DFT results

| Compound | Symmetry | Method | Result |
|---|---|---|---|
| Hf3ScC2Se2 | P3m1 | MACE-MPA-0 (machine-learned potential) | enthalpy of formation -1.22 eV per atom |
| PtLi3NaO4 | P1 | MACE-MPA-0 (machine-learned potential) | compression modulus 39 GPa |